First-principles data

Within DFT-PBEsol, Mo3Si4C7 [R3m] (at 5 GPa) (remark: doubtful: the average over energy may be far from the value at the Fermi level itself, and can even change the other way) is found to have a density of states within about 0.4 eV of the Fermi level of 0.352 states/eV per atom.

Hf3SnSe3Te5 [No. 156] (under 3 GPa) was studied in rev-vdW-DF2, where its density of states within about 0.4 eV of the Fermi level equals 0.319 states/eV per atom.

WTa3Se8 [P-6m2] was studied in DFT-HSE06, where its density of states within about 0.4 eV of the Fermi level equals 0.389 states/eV per atom.

Zr6GeSb2 [No. 174] was studied in DFT (LDA), where its density of states within about 0.4 eV of the Fermi level equals 0.651 states/eV per atom.

Within HSE12, Ni4V2Ge5 [No. 72] (+2% uniaxial deformation along [100]) is found to have a density of states within about 0.4 eV of the Fermi level of 0.353 states/eV per atom.

Within DFT (LDA), KFeO3 [No. 221] (uud state) is found to have a density of states within about 0.4 eV of the Fermi level of 0.626 states/eV per atom, a spin polarisation near the Fermi level of 0.25 %, a largest spin moment on one atom of 2.051 μB and an energy relative to the parallel start of 63.22 meV per Fe atom.

Within LAK, W5Te8 [No. 12] is found to have a density of states within about 0.4 eV of the Fermi level of 0.462 states/eV per atom.

Within v2-sregTM, Ca8Ni3Pt [No. 6] ([001] axis strained by -2.4%, remaining dimensions unchanged) is found to have a density of states within about 0.4 eV of the Fermi level of 0.751 states/eV per atom.

La6As2SbBi3 [No. 12] was studied in DFT-r2SCAN, where its density of states within about 0.4 eV of the Fermi level equals 0.137 states/eV per atom.

Nb5CrC3N3 [No. 156] was studied in DFT-PBEsol, where its density of states within about 0.4 eV of the Fermi level equals 0.449 states/eV per atom.

Hf6ZrTiN2 [No. 123] (P4/mmm-type order, 67% pairs of dissimilar atoms) was studied in HSE03, where its density of states within about 0.4 eV of the Fermi level equals 0.761 states/eV per atom.

Within EV93, Ga2AlN2Sb [No. 186] (remark: doubtful) is found to have a density of states within about 0.4 eV of the Fermi level of 0.197 states/eV per atom.

Within TM, HfFe2Al [No. 123] (P4/mmm-type order, 33% pairs of dissimilar atoms) is found to have a density of states within about 0.4 eV of the Fermi level of 1.163 states/eV per atom and a largest spin moment on one atom of 0.200 μB.

TaPt4S7Se3 [No. 156] (+4.5% [1-100]/[0001] shear strain) was studied in HSE06+D3(BJ), where its density of states within about 0.4 eV of the Fermi level equals 0.117 states/eV per atom.

Within DFT-r2SCAN, Nb6Fe7 [No. 166] (under 8 GPa) is found to have a density of states within about 0.4 eV of the Fermi level of 0.912 states/eV per atom, a spin polarisation near the Fermi level of 2.79 % and a largest spin moment on one atom of 2.199 μB.

TiMnV4Mo2 [No. 59] (biaxial ε∥ = -2.4%, (001) plane) was studied in DFT-r2SCAN, where its density of states within about 0.4 eV of the Fermi level equals 1.029 states/eV per atom, its energy relative to the unstrained cell equals 13.73 meV/atom and its mean in-plane stress, positive in tension equals -6.175 GPa.